Simulation summary

HSE06 on r2SCAN geometries predicts that a Ga atom (bonded to 5 O; 2.77 Å from the defect) at interstitial H (charge -1; as a hydroxyl; nearest metals Ga at 2.5 Å, Zn at 2.5 Å, Zn at 2.5 Å, Zn at 2.6 Å and Ga at 2.7 Å) in a-GaZnO (Ga:Zn = 2:1) (remark: such values missed their lab check; a learned potential made the glass; metals trap two of the electrons; includes a lasting rearrangement of the glass) has a quadrupole coupling C_Q of ⁷¹Ga of -8.8 MHz.
HSE06 ΔSCF on r2SCAN geometries gives an In atom (neighbours O at 2.07, 2.22, 2.24, 2.25, 2.26 and 2.32 Å; nearest metal Ga at 3.10 Å) in amorphous In-Ga-Zn oxide (In:Ga:Zn = 1:3:2) (defect-free, quenched sample 8) (remark: not checked against measurements; a learned potential made the glass) a core-level In 3d binding-energy shift (relative to its element's mean in the defect-free film) of 0.17 eV.
r2SCAN+rVV10//rev-vdW-DF2 gives the surface reaction RuCl2(CO)3(ads) + Al(ads) → RuCl(CO)3(ads) + AlCl(ads) on Ru(0001) bearing 13.2 preadsorbed Al per nm² (simulation cell of 1.59 nm² in the surface plane) (remark: the same calculation in rev-vdW-DF2 missed its lab check on clean surfaces' barriers; an adsorbed state may be short-lived; it may split as it lands; the surface itself rearranges; the search may have missed a lower arrangement of the layer; only an estimate, as no saddle converged) an activation barrier from the separately adsorbed reactants of 0.33 eV.
r2SCAN with HSE06 band edges + a polaron self-interaction correction predicts that an Er$_{Al}$ center in alpha-AlF$_3$ [No. 167] has a zero phonon line (electron capture at charge +1) of 8.67 eV, a relaxation energy (electron capture at charge +1) of 2.58 eV, a mean phonon energy (electron capture at charge +1) of 64 meV, a lower bound on the Huang Rhys factor (electron capture at charge +1) of 40.6, a classical barrier to nonradiative capture (electron capture at charge +1) of 3.58 eV and an emission width at 300 K (electron capture at charge +1) of 1.04 eV.
LDA on r2SCAN+rVV10 geometries gives a free-standing ($\bar{1}$11) slab of monoclinic (P21/c) HfO$_2$ with 6 cation layers (with 2 H2O taken up on each face, doped with 1 Si for Hf per 44 Å² cell, dopants in the second cation layer) (remark: not checked against measurements; sensitive to the arrangement of H) a change on doping in the vacuum-level step (face near the dopants minus far face) of -0.65 eV.
ωB97M-V/C-PCM//B3LYP-D4 gives the combined attack of H$_3$PO$_4$(aq) and H$_3$O⁺(aq) that cleaves the Si–N bond in silicon nitride modeled as the cluster SiF$_3$-NHSiH$_3$ (3 extra explicit H2O, [preassociated etchant] = 1 M, associative mechanism) (remark: this method missed its lab check; the change with temperature is unreliable; ωB97M-V's Si-N barriers are far below those from measured etch rates) a log10 of the Eyring rate per bond in s⁻¹ (80 °C, 1 mol/L of preassociated etchant) of 2.0 and a log10 of the Eyring rate per bond in s⁻¹ (160 °C, 1 mol/L of preassociated etchant) of 2.0.
HSE06 (relaxed in HSE06) gives F on O's site in amorphous In-Ga oxide (In:Ga = 2:1) (at an O site originally bonded to Ga at 1.83 Å, In at 2.03 Å, In at 2.11 Å) (remark: a learned potential made the glass; not checked against measurements; one site in one model) a Fermi level, counted upwards from the conduction band minimum, at which the ion takes two electrons and parts into a neutral O vacancy and a distant ion (charge +1) of 0.79 eV.
LAK on r2SCAN geometries gives an In atom (neighbours O at 2.00, 2.13, 2.15, 2.17 and 2.17 Å; nearest metal Zn at 2.98 Å; 4.38 Å from the defect) at an O vacancy holding one H (charge 0; as H on metal; the missing O was bonded to 3 In; nearest metals In at 2.1 Å, In at 2.2 Å, In at 2.8 Å, In at 2.9 Å and In at 3.5 Å) in a-InZnO (In:Zn = 2:1) (remark: a learned potential made the glass; the structure isn't a minimum in HSE06; this form is never the stable one in HSE06) a net s spin on the atom (in its PAW sphere) of -0.002 electrons, a net p spin on the atom (in its PAW sphere) of -0.002 electrons and a net d spin on the atom (in its PAW sphere) of 0.000 electrons.
LAK on r2SCAN geometries gives an H atom (neighbours Ga at 1.64 Å (which has 3 O), Ga at 1.80 Å (3 O); nearest O at 2.62 and 2.70 Å) at an O vacancy holding one H (charge 0; as H on metal; the missing O was bonded to 2 Ga and 1 Zn; nearest metals Ga at 1.7 Å, Ga at 1.9 Å, Zn at 2.3 Å, Zn at 3.0 Å and Zn at 3.3 Å) in a-GaZnO (Ga:Zn = 1:1) (remark: a learned potential made the glass; it may ionize in a larger cell; this form is never the stable one in HSE06) a net s spin on the atom (in its PAW sphere) of 0.012 electrons.
HSE06 gives W on Hf's site next to a vacancy of O in monoclinic HfO2 [P21/c] (on the O site with 3 Hf neighbours at a mean 2.08 Å, net spin 2 μB at charge 0 and 3 μB at charge -1, in a metastable form at charge 0) (remark: such values missed their lab check) a relaxation energy (charge 0, from the geometry of charge -1) of 1.03 eV, a Huang Rhys factor (charge 0, from the geometry of charge -1) of 24, an effective phonon energy (charge 0, along the 0/-1 configuration coordinate) of 36 meV, a relaxation energy (charge -1, from the geometry of charge 0) of 1.01 eV, a Huang Rhys factor (charge -1, from the geometry of charge 0) of 24 and an effective phonon energy (charge -1, along the 0/-1 configuration coordinate) of 36 meV.
LDA predicts that V/N co-doped ZrO$_2$ (antipolar o-phase, Pbca, 3.12% V on cation sites, 1.56% N on anion sites) (σ = 0, single SQS configuration, Zr$_{31}$VO$_{63}$N) (remark: not checked against measurements) has a shortest edge of the pseudocubic cell of 4.975 Å, a middle edge of the pseudocubic cell of 5.022 Å and a longest edge of the pseudocubic cell of 5.203 Å.
ωB97X-D3(BJ) gives the gas-phase reaction MoH2Cp2 + SiH(NH2)3 → MoH3Cp + Si(NH2)3(cyclo[CHCHCHCHCH]) (second reactant: a molecular model of a hydride on nitride; surface modeled: silicon nitride) a Mo-C distance (reacting bond in the first reactant) of 2.22 Å, a Mo-C Mayer bond order (reacting bond in the first reactant) of 2.41, a Hirshfeld charge on the Mo in the first reactant of 0.35 e, a Si-H distance (reacting bond in the second reactant) of 1.49 Å, a Si-H Mayer bond order (reacting bond in the second reactant) of 0.95 and a Hirshfeld charge on the Si in the second reactant of 0.42 e.
HSE06-D3(BJ)//r2SCAN+rVV10 with a CCSD(T) cluster correction gives the reaction N-H* + Si2H6 → N-SiH2(SiH3)* + H2 (first ligand exchange) on β-Si3N4(0001) with 6.0 NH2 and 6.0 NH per nm² (1.50 nm² cell) (remark: r2SCAN+rVV10 missed its lab check on barriers) an activation barrier (from the adsorbed state) of 1.63 eV, a transition-state energy (relative to the separated reactants) of 1.21 eV, a reverse barrier (from the adsorbed products) of 2.03 eV and an overall barrier (largest rise from any state to a later one, desorption included) of 1.63 eV.
PBEsol on HSE06 geometries gives the Hf$_{Al}$-Mg$_{Al}$ associate in theta-Al$_2$O$_3$ (charge -1, spin 1/2, on the Al site with 6 O at a mean 1.93 Å and the Al site with 6 O at a mean 1.93 Å, about C1 symmetry, nucleus: Hf with 6 O at 2.05 to 2.26 Å, part of the defect and with the most spin) a net spin on the atom (in its Voronoi cell) of 0.355 electrons.
r2SCAN+rVV10 predicts that the etch step (*O)SiF3 + HCl(g) + H2O(g) → *OH + H2O(g) + SiClF3(g) (HCl breaking the last Si-O back bond, with H2O as the proton's relay; once the site has reacted with 2 HF) on α-cristobalite SiO2(101) with 4.9 single silanols per nm² (1.63 nm² cell) (remark: this method missed its lab check on barriers; a higher saddle may lie on the way; the saddle covers only a later part of the step; the saddle covers only part of the step; the saddle may be that of another motion) has a reverse barrier (from the adsorbed products) of 0.31 eV.
HSE06 gives a Co$_{Y}$ center in cubic Y$_2$O$_3$ (charge +2, spin 3, on the Y site with 6 O at a mean 2.28 Å, about C1 symmetry, nucleus: O with 3 Y at 2.25 to 2.35 Å, 2.85 Å from the atom with the most spin) (remark: a lower, rearranged state exists) a principal ¹⁷O hyperfine value (smallest in size) of 13.8 MHz, a principal ¹⁷O hyperfine value (middle in size) of 13.9 MHz, a principal ¹⁷O hyperfine value (largest in size) of -47.6 MHz and a core-polarization part of the isotropic ¹⁷O hyperfine coupling of 17.3 MHz.